First-principles data

tetragonal ordered Ga0.5Al0.5N [I-42d, No. 122]
functional: HSE06@PBE
calculated energy band gap: 4.2 eV

ZnSe, at 1 GPa
functional: DFT-PBEsol
hole effective mass (harmonic mean over directions): 0.224 mₑ
lab value: ZnSe (zincblende, F-43m) at ambient pressure: hole mass = 0.6 m_e (300 K)

cubic AlB3N4 [P-43m, No. 215]
functional: DFT-PBEsol
volume: 7 Å^3/atom

cubic Na2Se [Fm-3m, No. 225], on the lattice of Na2S
functional: PBE+D3
electron effective mass m*: 0.24 mₑ